With r²SCAN, we obtain for MnPt2Au (space group P4/mmm) a net magnetization of 1.12 μB/atom.